Simulation summary

With r2SCAN+rVV10, we obtain for SrBe2P2 (I4/mmm) a total magnetic moment per atom of 0.00 Bohr magnetons per atom.
With r2SCAN+rVV10, we obtain for triclinic Pb7LaGdTh7Cl48 (#1) (remark: the magnetic order is undecided) a total magnetic moment per atom of 0.11 Bohr magnetons per atom.
Calculations on orthorhombic Co2MoN3 (#44) with r2SCAN yield a total magnetic moment per atom of 0.00 Bohr magnetons per atom.
With r2SCAN+rVV10, we obtain for triclinic NaLiC2O4 (#2) a total magnetic moment per atom of 0.00 Bohr magnetons per atom.